{"formula": "Ta2N", "sg": "P-31m", "case": "vacancy-mediated cobalt diffusion, Ta-site substitutional–vacancy pair, vacancy also on the Ta site", "xc": "optB86b-vdW on r²SCAN geometries", "m_Co at the TS [μ_B]": 0.0}
{"formula": "gaseous Ga(OAc)2", "case": "name: bis(acetato)gallium", "xc": "ωB97M-V//ωB97X-D3(BJ)", "remark": "not checked against measurements", "VIE [eV]": 8.09, "IE_ad [eV]": 6.42, "EA (vertical) [eV]": 1.25, "adiabatic EA with rearrangement of the anion [eV]": 2.37, "vertical electron detachment energy of the rearranged anion [eV]": 3.90}
{"formula": "θ-Al2O3", "case": "aluminum vacancy defect (v_Al), global-minimum configuration found for each charge state", "xc": "HSE06", "remark": "a doubtful state; not checked against measurements", "trap level Et − Ev (−3/−2) [eV]": 2.50, "∂(ε(-2/-3) − E_VBM)/∂P [meV/GPa]": 5, "pressure coefficient of the depth of the (-2/-3) charge transition level below the conduction band edge [meV/GPa]": 40}
{"formula": "HfSb", "sg": "P2_13", "case": "r2SCAN lattice parameters and atomic positions", "xc": "HSE06", "ρ₀λ figure of merit in the constant-mean-free-path approximation [×10⁻¹⁶ Ω m²]": 18.1}
{"formula": "the gas-phase reaction HfMe4 + H2O → HfMe3(OH) + CH4", "xc": "r²SCAN-D4//PBE0-D3(BJ)", "remark": "not checked against measurements; a structure keeps a stray imaginary mode; the reactants first form a complex; the barrier from the reactants' complex may be much higher", "enthalpy of activation at 298 K (one step, relative to separated reactants) [kJ/mol]": -19.5}
{"formula": "hydroxylated (-111) face of monoclinic-phase HfO2 bearing 2.3 terminal and 2.3 bridging OH groups per square nanometer", "case": "O atom (in C9H17HfN2O3; bonded to O and C) of the adsorbed product of the step O-Hf(C5H5)(NMe2)2* + O3 → O-Hf(C5H5)(NMe2)(NMeCH2-OOOH)* (earlier: HfCp(NMe2)3 binds at O-H and loses NMe2 as HNMe2), coverage 0.76 × 10¹⁴ cm⁻²", "xc": "PBEsol ΔSCF on r²SCAN+rVV10 geometries", "remark": "not checked against measurements; the product may have lower forms; less sure, as electrons probably drifted into a level that the hole pulls down", "O 1s core-level shift (CLS) from O bonded to O in the free O3 molecule [eV]": -3.06}
{"formula": "electron-attachment-induced cleavage of vapor-phase IrH2F2 into neutral IrH2F and the atomic fluorine anion", "xc": "r²SCAN-D4//ωB97X-D3(BJ)", "remark": "not checked against measurements", "thermodynamic threshold energy at 0 K [eV]": 1.09}
{"formula": "bcc Mo", "case": "fluorine interstitial (F_i), in the most stable geometry along its diffusion pathway", "xc": "RPBE", "remark": "the same calculation in PBEsol missed its lab check", "P_min, lowest principal value of the elastic dipole tensor Pij (P > 0 for expansion) [eV]": 19.5, "P2, elastic dipole tensor eigenvalue with P1 ≤ P2 ≤ P3 (positive for expansion) [eV]": 19.5, "largest eigenvalue of the defect force-dipole tensor (positive when the defect expands the lattice) [eV]": 20.4}
{"formula": "surface decomposition of SiHF3* to SiHF2* + F* on the Si termination of TiSi2(111) in the C54 phase", "xc": "RPBE//rev-vdW-DF2", "remark": "a lower path, on which other bonds change too, may exist", "ETS relative to the gas-phase reactant [eV]": 1.51}
{"formula": "gaseous BCl(OEt)", "case": "name: chloro(ethoxo)boron", "xc": "binary-encounter-Bethe (BEB) theory on Hartree-Fock orbitals with an ωB97M-V threshold", "remark": "not checked against measurements", "electron-impact total ionization cross section (TICS) at 70 eV [Å²]": 11.2, "electron-impact total ionization cross section (TICS) at 100 eV [Å²]": 11.0, "electron-impact total ionization cross section (TICS) at 200 eV [Å²]": 8.87, "electron-impact total ionization cross section (TICS) at 500 eV [Å²]": 5.25, "electron-impact total ionization cross section (TICS) at 1000 eV [Å²]": 3.19}
{"formula": "W(110) (clean surface)", "case": "reaction Si(nBu)(OH)3 → C4H11O3Si* + H* (by C-H scission; Si(nBu)(OH)3 = butyltrihydroxysilane), 1.13 nm² surface unit cell", "xc": "RPBE//r²SCAN+rVV10", "remark": "r2SCAN+rVV10 missed its lab check on barriers; crowded by its periodic images", "transition-state level, with the zero of energy at the separated reactants [eV]": 0.83}
{"formula": "single H atom trapped in an O vacancy in amorphous InGaZnO4, cooled at 3 K/ps", "case": "-1 charge state, H–Zn and H–In bond lengths 1.62 and 2.11 Å, shortest H···O distance 2.48 Å", "xc": "r2SCAN", "remark": "a learned potential made the glass; this method's wavenumbers just missed their lab check", "ω_max of H (harmonic) [cm⁻¹]": 1558, "Bader net charge on hydrogen [e]": -0.44}
{"formula": "the reaction HCOOH* + Cl* → HCOO* + HCl* on Rh(211)", "xc": "rev-vdW-DF2", "remark": "freeing the products takes more than this barrier; a reactant or product has no intact minimum", "r(O···H) of the scissile bond in the transition structure [Å]": 2.29, "forming H-Cl bond distance at the TS [Å]": 1.32, "magnitude of the imaginary vibrational wavenumber at the saddle point, slab kept rigid [cm⁻¹]": 73, "transition-state net Bader charge of the adsorbate [e]": -0.51, "zero-point vibrational energy correction to the forward reaction barrier [eV]": -0.11}
{"formula": "(001)-oriented Si with an otherwise Cl-saturated 2×1 surface reconstruction", "case": "reaction SiCl4(g) → SiCl3* + Cl* (dissociative adsorption) at the two atoms of one dimer (bare Si and bare Si), 2.36 nm² surface cell", "xc": "HSE06-D3(BJ)//r²SCAN+rVV10", "remark": "not checked against measurements", "reactant Ead (negative for exothermic adsorption) [eV]": -0.64, "E(product) − E(separated reactants) [eV]": -2.30}
{"formula": "reaction NH2OH + Al(OH)2(NHAl(OH)2(H2O))(H2O) → Al(OH)2(ONH2)(H2O) + Al(OH)2(NH2)(H2O) in water", "case": "1 M in pure H2O, no dissociation, no explicit solvent waters", "xc": "PBE0-D3(BJ)/SMD//B3LYP-D4", "remark": "checked against only a few measurements", "Gibbs free energy of reaction at 25 °C [kJ/mol]": -54.7}
{"formula": "amorphous Si3N4", "case": "one H2 molecule, at one cell's lowest site, centred 2.68 Å from the nearest atom of the undisturbed glass, closest contact H to N 2.50 Å", "xc": "rev-vdW-DF2 on r²SCAN+rVV10 geometries", "remark": "not checked against measurements; a learned potential made the glass; for the intact gas, which may also react with the glass", "dissolution energy (referenced to the free gas, negative if favorable) [eV]": 0.04}